First-principles data

| crystal | space group | system | functional | remark | result |
|---|---|---|---|---|---|
| Ta2Co2AlGe | P-4m2 | - | r2SCAN | the magnetic order is undecided | largest atomic moment 0.21 μB; magnetisation 0.08 T; size of the spin polarisation at Fermi level 42 %; lead of parallel spins over the best other order 1 meV per magnetic atom |
| ZrNi6In2Ga4(0001) surface | P6/mmm | - | r2SCAN | on (0001), C next to In, H to In and Ni | barrier to splitting gaseous CH4 in r2SCAN 2.11 eV; transition-state energy for splitting CH4 in r2SCAN 2.11 eV |
| PbS | Cmcm | Tl on Pb's site | r2SCAN+rVV10, against HSE06's band edges | - | defect's deepest level, from the nearer band edge 0.34 eV; defect's donor level, below the conduction-band bottom 1.27 eV; dopant acceptor level above the valence-band top 0.34 eV |
| Li2C2 | Cmce | (221) surface | r2SCAN | - | surface energy 0.5 J/m2 |
| PaMnGe | Pnma | - | r2SCAN | the magnetic order is undecided | magnetic moment 0.7 μB/atom |
| Sc4Zr7Pb2B20 | P-6m2 | - | r2SCAN | - | volume 12 Å³/atom |
| calcium scandate(100) surface | Fd-3m | - | r2SCAN | - | surface energy 1.1 J/m2 |
| InSCl | R3m | - | HSE06+D3 | - | calculated least direct gap 3.50 eV; calculated band gap with spin-orbit coupling 3.36 eV; density 4.25 g/cm³; energy above competing phases 22 meV/atom |
| calcium uranate | Cmmm | - | r2SCAN | - | volume 15 Å³/atom |
| molybdenum sulfide selenide | P3m1 | - | r2SCAN+rVV10 | - | formation energy -0.9 eV/atom |
| scandium monogermanide | Cmcm | - | r2SCAN | - | formation energy -0.8 eV/atom |
| Tl2Mo3O12 | R-3 | (01-12) surface, on: cation | r2SCAN+U | - | adsorption energy of H2O on a metal or metalloid ion -1.10 eV; adsorption energy of NH3 on a metal or metalloid ion -1.47 eV; adsorption energy of H2O on a metal or metalloid ion less that of NH3 0.37 eV |
| Sr2V3O9 | Cc | - | r2SCAN+U | - | largest atomic moment 0.71 μB; magnetisation 0.00 T; lead of parallel spins over the best other order -4 meV per magnetic atom |
| Zr3Nb4C5 | P-1 | - | a learned potential, on a structure that the potential relaxed and DFT didn't | - | volume by a learned potential, on a structure that it relaxed and DFT didn't 13.62 Å³ per atom; formation energy by a learned potential, on a structure that it relaxed and DFT didn't -0.781 eV per atom; energy above rivals by a learned potential, on a structure that it relaxed and DFT didn't 43 meV per atom |
| Mn4Al5Si3 | Cm | - | r2SCAN | - | shear modulus 138 GPa; Young's modulus 326 GPa |
| FePt8 | I4/mmm | (301) surface, slab: large | RPBE | - | adsorption energy of H by RPBE -0.35 eV; adsorption energy of O by RPBE 1.15 eV; adsorption energy of H less that of O by RPBE -1.50 eV |
| NaCa6GdF16 | Cm | - | r2SCAN | - | formation energy -4.1 eV/atom |
| HgTiO3 | R-3c | - | HSE06 | - | calculated band gap 2.8 eV |
| AgIn2AsSe2 | I-4m2 | (001) surface | r2SCAN+rVV10 | - | ionization potential 5.3 eV |
| V14Mo14PoO76 | R3 | - | r2SCAN+rVV10 | - | magnetic moment 0.0 μB/atom |
| Rb17CuC18O18N18 | C2 | (001) surface | r2SCAN | may be polar | surface energy 0.4 J/m2 |
| V2(BF4)F6 | P1 | - | r2SCAN+U+rVV10 | - | largest atomic moment 1.48 μB; magnetisation 0.00 T; lead of parallel spins over the best other order -1 meV per magnetic atom |
| CuAu3Al2 | Pmn21 | - | LDA | - | calculated band gap 0.0 eV |
| CuAg5 | C2/m | - | r2SCAN | - | formation energy 0.1 eV/atom |
| Ca2BiRu2O7 | Cmc21 | - | r2SCAN+rVV10 | - | formation energy -1.9 eV/atom |
| Pt4Sn | P4/m | - | r2SCAN | - | density 18.55 g/cm³; energy above competing phases 33 meV/atom; cohesive energy 5.48 eV/atom; states at Fermi level 0.88 per eV per atom |
| FeNi2 | I4/mmm | - | r2SCAN | - | formation energy -0.1 eV/atom |
| TaAsO4 | Pna21 | - | HSE06 | - | magnetic moment 0.0 μB/atom |
| La3AlO6 | Cmc21 | - | r2SCAN+rVV10 | - | formation energy -3.7 eV/atom |
| CALYO | Pnma | - | r2SCAN | - | volume 14 Å³/atom |
| pyrochlore lutetium titanate(331) surface | - | - | r2SCAN | - | surface energy 1.2 J/m2 |
| Ce2N | R-3m | - | r2SCAN | - | shear modulus 16 GPa; Young's modulus 42 GPa |